MoSeTe (space group P63mc) was studied in rev-vdW-DF2, where its volume equals 22.8 Å³/atom. the wurtzite Si₀.₅Ge₀.₅(112̄0) surface (space group P6₃mc) (H-terminated 5.9 Å slab) was studied in PET-OMAD-S (machine-learned potential), where its surface formation energy with respect to the bulk and H₂ molecules equals 0.226 J/m^2. Within PW91, ordered In₀.₅Al₀.₂₅Ga₀.₂₅As₀.₇₅Sb₀.₂₅ (space group Pmm2) (remark: doubtful: it includes the strain energy of another functional's geometry) is found to have an energy relative to the composition-weighted average of In₂Ga₂As₃Sb and In₂Al₂As₃Sb in their Pmm2 forms of -6.391 meV atom⁻¹. A tellurium-on-sulfur substitution in 1T-hafnium disulfide (1 of 18 replaced) was studied in rev-vdW-DF2, where its substitution energy E_sub equals 1.56 eV. the Nb₂MoN₃(100) surface (space group Cmcm) (13.1-Å-thick slab) was studied in PET-MAD-S 1.6 (machine-learned potential), where its surface energy γ equals 2.31 J/m^2. Within PBEsol, a (110) film of TaC (about 8 Å thick) is found to have an electron work function of 4.10 eV. the TiSiN₂O(010) surface (space group Cc) (8.7-Å-thick slab) was studied in r2SCAN, where its VBM depth below vacuum equals 5.27 eV. S substituting for Se in Zr2As3Se (space group P4mm) (1 in 4) was studied in PBE (remark: doubtful: it includes the strain energy of another functional's geometry), where its substitution energy E_sub equals -0.18 eV.